Simulation summary

1. orthorhombic FePO4 (C222_1), start: r²SCAN: spin-polarised G0W0@r²SCAN (with PBEsol+U's spin-orbit coupling added) fundamental gap from one-shot GW on top of r2SCAN with SOC included 4.93 eV, exchange splitting of the conduction band edge from G0W0 on top of r2SCAN including spin-orbit coupling 0.00 eV, energy of the lowest unoccupied d level above the conduction band minimum (G0W0 on r2SCAN, with SOC) 0.00 eV